DFT results

Crystal  Case  Functional  Electron affinity [eV]
Ca2In2S5  sheet, two layers, turned 180°, S over S  r²SCAN+D3(BJ)  4.6